{"compound": "cubic AgKGeF6", "space_group": "F-43m", "method": "DFT-PBE", "lattice parameter a [angstrom]": 8.582}
{"compound": "monoclinic In4Cu2Ag2Pd5Ni3", "space_group": "Cm", "method": "DFT-PBEsol", "mean interatomic distance between nickel and its 12 nearest neighbouring atoms [angstrom]": 2.744, "mean interatomic distance between palladium and its 12 nearest neighbouring atoms [angstrom]": 2.762}
{"compound": "trigonal Mg3P2", "space_group": "P-3m1", "system": "neutral vacancy on the magnesium sublattice (6-fold site), 30-atom simulation cell", "method": "MS2", "remark": "doubtful: the moment doesn't fit the electron count, so bands are partly filled on this k-mesh", "total spin magnetic moment of the cell [μ_B]": 0.956, "highest spin magnetic moment among all atomic sites [μ_B]": 0.045}
{"compound": "trigonal GaLiCs2F6", "space_group": "P-3m1", "system": "neutral interstitial lithium, 30-atom simulation cell", "method": "DFT-PBEsol", "maximum change in position of a host atom [angstrom]": 0.553}
{"compound": "monoclinic Sc2MgGeO6", "space_group": "P21/c", "system": "(010) face, 8.0 Å thick film", "method": "hybrid DFT (HSE06)", "EA [eV]": 2.8}
{"compound": "monoclinic Ti2Cl3IBr2", "space_group": "Pm", "method": "PBE+D3(BJ)", "magnetization M [μB per atom]": 0.0}
{"compound": "tetragonal NiPdCoFe3", "space_group": "P4mm", "system": "iron-site aluminum (site 5 of 6), doped with 16.7% aluminum", "method": "vdW-DF2", "average DOS within approximately ±0.4 eV of the Fermi level [states/eV per atom]": 0.830, "spin polarization near EF [%]": -57.65, "total spin magnetic moment of the cell [μ_B]": 17.95, "highest spin magnetic moment among all atomic sites [μ_B]": 2.937}
{"compound": "tetragonal CuBiSeO", "space_group": "P4/nmm", "system": "(100) face, 3.9 Å thick film", "method": "DFT-PBEsol", "ionisation energy [eV]": 3.9}